First-principles data

When the (001) surface of La2GeSi [P21/m] is calculated with RPBE, the RPBE molecular adsorption energy of N2 is -0.38 eV.
When InB3O5 [P212121] is calculated with HSE06, the calculated VBM–CBM gap is 1.32 eV.
When hexagonal Ti5Ga3 [P6_3/mcm, no. 193] is calculated with r²SCAN, the magnetization M is 0.22 μB/atom.
We ran r²SCAN on triclinic Al3NbO4(PO4)2 [P-1, no. 2] and found that its density is 3.48 g cm⁻³, its decomposition energy (negative if stable) is 52 meV/atom and its cohesive energy of the solid is 6.11 eV per atom.
We ran r2SCAN+rVV10 on rhombohedral K2LiTe [R3m, no. 160] and found that its modulus of rigidity (G) is 5 GPa and its elastic modulus is 13 GPa.
We ran r²SCAN on trigonal PdPtBi2 [P-3m1, no. 164] and found that its magnetization M is 0.00 μB/atom.
We ran HSE06 on triclinic Ag3Cu3P2S8 [P1, no. 1] and found that its heat of formation is -0.34 eV per atom.
When orthorhombic HfMoSi [Pnma, no. 62] is calculated with r²SCAN, the V/N is 16.4 Å³ per atom.
When trigonal HgGeTeO6 [P312, no. 149] is calculated with r2SCAN+rVV10, the density is 7.49 g cm⁻³, the decomposition energy (negative if stable) is -11 meV/atom and the cohesive energy of the solid is 3.95 eV per atom.
We ran PBEsol on rhombohedral CuTaO3 [R-3c, no. 167] and found that its density is 8.90 g cm⁻³ and its decomposition energy (negative if stable) is 87 meV/atom.
We ran G0W0 from r2SCAN on orthorhombic CsBa3(CN2)(N3)F4 [Cmme, no. 67] and found that its calculated Eg,dir − Eg (G0W0, no excitonic effects) is 0.00 eV.
We ran r²SCAN on the (010) surface of Hf3Ni2Si3 [Cmcm] (no spin) and found that its surface energy σ is 2.11 J/m2.